Calculated properties

With r²SCAN, we obtain for Hf5Ga2C3 [R-3m] (at 8 GPa) a lowest optical phonon at the zone centre (negative if imaginary) of 52.97 cm⁻¹.

With r²SCAN, we obtain for tetragonal AgTl2AsTe2 [I-4m2] a computed band gap of 0.00 eV.

With r²SCAN, we obtain for Pt4TiGa3Ge4 [P-43m] a volume of 17.7 Å³ per atom.

Calculations on orthorhombic TaNbRh2In [Cmcm] with r²SCAN yield a volume of 16.9 Å³ per atom.